compound  system  method  calculated energy gap [eV]
Ca2ZnCl6 (calcium zinc chloride)  nanosheet  HSE06@PBE  5.71